First-principles data

* monoclinic AtLaS (C2/m): rVV10 volume 36.7 A^3/atom
* hexagonal OSc₂Ti (P6₃/mmc), lattice parameters set to Sc₂ZrO values: PBEsol+DMFT largest lasting magnetic moment of any d shell in the paramagnetic regime 0.304 Bohr magnetons, maximum instantaneous local moment of a d shell 1.712 Bohr magnetons, quasiparticle mass renormalization 1.129
* tetragonal Co₃Ni₂Pt (P4/mmm): OFR2 (remark: doubtful: it includes the strain energy of another functional's geometry) enthalpy of formation 0.03 eV/atom
* orthorhombic BeCd₄S₂Se₃ (Imm2): DFT (PBEsol) enthalpy of formation -0.60 eV/atom
* Sr6ZrO8 (Fm-3m): DFT (PBEsol) volume 17.0 A^3/atom
* CaYSe2 (R-3m): DFT (PBEsol) c13 49.19 GPa, c33 104.5 GPa, c44 58.60 GPa, unscreened plasma energy averaged over polarisation directions 4.524 eV, basal-plane Drude plasma energy ħω_p 4.863 eV, Drude ħω_p (c-axis component) 3.757 eV
* cubic BaMoO₃, -3% uniaxial deformation along [111], cell otherwise fixed: HSE12s+SOC (remark: without LO-TO splitting) highest Γ-point phonon frequency 603 cm-1
* Ga2TeS (P63mc): PBEsol+D3(BJ) effective mass of electrons 0.12 m_e
* trigonal ordered Mg₀.₂₅Zn₀.₇₅Se (P3m1): PET-OMat-S (machine-learned potential) enthalpy of formation -0.84 eV/atom
* monoclinic ordered Sr₀.₅Ca₀.₅Mg₂PAs (Cm): rev-vdW-DF2 (remark: doubtful) effective mass of electrons 0.38 m_e
* trigonal S₄Se₂Ti₃ (P3m1): r2SCAN+D3(BJ) (remark: without LO-TO splitting) highest Γ-point phonon frequency 390 cm-1
* rhombohedral Al₅BiP₃Sb (R3m): LDA+SOC density of states within about 0.2 eV of the Fermi energy 0.084 states/eV per atom
* Ta4C2SiGe (P-6m2): DFT (PBEsol) volume 13.7 A^3/atom
* K2ZnSiTe4 (I-42m): N12 enthalpy of formation -0.54 eV/atom
* BeZn3S4 (I-42m): PET-OMat-S+D3(BJ) (machine-learned potential) volume 17.9 A^3/atom
* hexagonal GeMoSi (P6̄2m): DFT (PBEsol) enthalpy of formation 0.05 eV/atom
* orthorhombic AsN₃Nb₂Ta₂ (Pmm2), +0.8% (001) biaxial strain: MACE-MPA-0 (machine-learned potential) (remark: doubtful: it relaxed to a cell whose proportions differ from the given one's by over 8%; without LO-TO splitting) highest Γ-point phonon frequency 446 cm-1
* trigonal TiV₅ (P3̄m1): DFT (PBEsol) minimum optical phonon frequency ω_min at the Γ point (imaginary modes negative) 93.33 cm-1
* tetragonal Al₄CuTi (P4/mmm): DFT (PBEsol) compression modulus 89 GPa
* Ba6SrCa2Zn3 (Cmm2), +1.5% biaxial strain in the (001) plane: DFT (r2SCAN) (remark: doubtful) strain-induced change in total energy 2.084 meV per atom
* Ba4RhAsBrCl (P2/m), +2% uniaxial strain along [010]: DFT (PBEsol) calculated band-gap energy 0.81 eV
* tetragonal CoMoNb₂ (P4/mmm): DFT (PBEsol) magnetic moment per atom 0.15 μ_B/atom
* rhombohedral GeMn₃Nb₂ (R3̄m): DFT (r2SCAN) unit cell dimension a 4.934 Å, lattice parameter c 12.09 Å, D_calc 8.269 g/cm3, average distance from each atom to its closest neighbor 2.608 Å
* Sc2ZrPdPt2 (C2/c), +2% biaxial strain in the (001) plane: DFT (r2SCAN) volume 19.2 A^3/atom